According to GGA-PBEsol, Sn on the P site (Sn_P) in tetragonal MoPO5 [P4/n] (site fraction 1/4) has a theoretical width of the largest electronic gap close to EF of 2.294 eV and a theoretical HOMO-LUMO gap of 0.000 eV.